DFT results

When the first transition state in the aqueous cleavage of the B-O bond of B(OH)2-OSi(OH)3 (a cluster model of borosilicate glass) by water (6 further explicit waters, in pure water, associative path; at this point: B-O forms) is calculated with B3LYP-D4/C-PCM, the B-O distance (bond to the leaving group) is 1.398 Å, the magnitude of the imaginary frequency is 236 cm-1, the B-O distance (forming bond) is 2.009 Å and the angle between the forming bond and the bond to the leaving group is 101 degrees.